Calculations on Pt substituting for Ag in Au2Ag (space group I4/mmm) (1 in 9) with AM05 (remark: doubtful) yield a density of states within about 0.4 eV of the Fermi energy of 0.253 states/eV per atom.
Calculations on the (100) surface of RhPdGa (space group I4mm) (11.6 Å film) with r2SCAN meta-GGA yield a mean nearest-neighbour distance of 2.504 Å, a distance between the top and bottom atomic planes of the slab of 10.08 Å and a smallest interatomic separation of 2.448 Å.
With r2SCAN meta-GGA, we obtain for W2P3 (space group #12) a lattice parameter a of 12.72 Å, a unit-cell parameter b of 3.219 Å and a unit cell dimension c of 9.253 Å.
With PET-MAD-S 1.6 (machine-learned potential), we obtain for CuAlSSe (space group #40) a Debye temperature ΘD from the average sound velocity of 322.0 K.